DFT results

We ran PET-MAD-S 1.6 (machine-learned potential) on Y2Rh3Zn (R-3m) and found that its lowest zone-center optical phonon frequency (negative if imaginary) is 73.90 cm^-1. We ran DFT (PBEsol) on Ta3W2Ti (P4/mmm) and found that its lowest zone-center optical phonon frequency (negative if imaginary) is 67.03 cm^-1, its e-ph resistivity at 300 K (I ∥ ab) is 19.05 μΩ·cm, its phonon resistivity ρph parallel to c at T = 300 K is 47.51 μΩ·cm, its electron-phonon mass enhancement parameter λ is 0.892 and its electronic mean free path at T = 300 K is 3.512 nm.